ScPbS2 (P4/mmm) by vdW-DF-cx (remark: doubtful: it includes the strain energy of another functional's geometry) → energy relative to the composition-weighted average of ScS and PbS in their Fm-3m forms 300.2 meV/atom